When MgTaN₂ (#166) is calculated with HSE06, the E_form is -1.13 eV/atom.

When AgTaCl6 (R-3) is calculated with BEEF-vdW, the E_form is -1.25 eV/atom.

We ran LDA on PSF₃ (#31) and found that its E_form is -2.08 eV/atom.

When ZrMo2O8 (P-3m1) is calculated with rVV10 (remark: doubtful: it relaxed to a cell whose proportions differ from the given one's by over 8%), the E_form is -2.53 eV/atom.

We ran LDA on LaAg4Zn (Cmmm) and found that its E_form is -0.21 eV/atom.

We ran HSE06 on Ti₆Ga₂BC (#225) and found that its E_form is -0.62 eV/atom.

When MnIr₃ (#10) is calculated with MS1 (remark: doubtful: it includes the strain energy of another functional's geometry), the E_form is -0.17 eV/atom.

When ordered In₀.₄Ga₀.₆Sb (#119) is calculated with SevenNet-l3i5 (machine-learned potential), the E_form is -0.12 eV/atom.

When CsKLi₂ZrS₄ (#3) is calculated with HSE06, the E_form is -1.53 eV/atom.

When PtZn₂Al (#59) is calculated with r2SCAN, the E_form is -0.51 eV/atom.

We ran PET-OMat-S (machine-learned potential) on NaLiPbGeS4 (I-4) and found that its E_form is -0.78 eV/atom.

We ran r²SCAN+SOC on Au₃Cu₂In (#187) and found that its E_form is 0.08 eV/atom.

We ran r²SCAN+rVV10 on SnGeSe2 (Cm) and found that its E_form is -0.22 eV/atom.

When Sr2Au (Pnnm) is calculated with OFR2, the E_form is -0.53 eV/atom.

When Ti₆Zn₂As (#189) is calculated with PBEsol, the E_form is -0.37 eV/atom.

We ran PBEsol on LaAg₂Zn (#166) and found that its E_form is -0.22 eV/atom.

We ran HSE06 on AlCoB (#129) (remark: doubtful: it includes the strain energy of another functional's geometry) and found that its E_form is -0.11 eV/atom.

We ran PBEsol on Cu₃Sc₃SiSe₈ (#81) and found that its E_form is -0.82 eV/atom.

When CaIr₂Al₃ (#123) is calculated with SevenNet-0 (machine-learned potential) (remark: doubtful: it relaxed to a cell whose proportions differ from the given one's by over 8%), the E_form is -0.69 eV/atom.

We ran MS1 on MnOs₂Al₃ (#65) (remark: doubtful: it includes the strain energy of another functional's geometry) and found that its E_form is -0.43 eV/atom.

We ran MS0 on Rb₂PdF₅ (#123) (remark: doubtful: it includes the strain energy of another functional's geometry) and found that its E_form is -2.24 eV/atom.

When NaFeI4 (I-4) is calculated with PBEsol (remark: not the ground state), the E_form is -0.66 eV/atom.

When ordered In₀.₂₅Al₀.₇₅P (#156) is calculated with PET-OMat-S (machine-learned potential), the E_form is -0.50 eV/atom.

When In₄TeSe₂S (#8) is calculated with vdW-DF3-opt1 (remark: doubtful: it includes the strain energy of another functional's geometry), the E_form is -0.45 eV/atom.